Mg4Zn3HgAs4 [P1, no. 1] | DFT (r2SCAN) | ΔH_f: -0.36 eV atom⁻¹
KH2I [Pmmn] | rVV10 (remark: doubtful) | electron band mass: 0.44 m0